Calculated properties

short-circuited Ir(111)/Hf₀.₅Zr₀.₅O₂(111)/Ir(111) capacitor with the film in the ferroelectric Pca2_1 phase, 6 cation planes thick, ordered alloy, fcc Ir strained to fit the film, abrupt single-domain model, polarization counted from cubic fluorite, with 1/2 H added for each outermost cation at its top interface, polarized away from the top interface
functional: RPBE on r²SCAN+rVV10 geometries
remark: not checked against measurements
shift of the top interface's electron barrier from the stoichiometric interface's: 0.06 eV

a shorted capacitor of wurtzite Al0.67Sc0.33N (0001) between Ti-ended TiN(111) electrodes, 8 cation planes thick, ordered alloy with zigzag chains of the rarer cation, rock-salt TiN strained to fit the film, single domain, with Ga in place of all the outermost cations at its top interface, polarized toward the top interface
functional: r²SCAN+rVV10
remark: not checked against measurements; the electrode is strained by up to 5.6%; an interface reacted
shift of the top interface's electron barrier from the stoichiometric interface's: -1.17 eV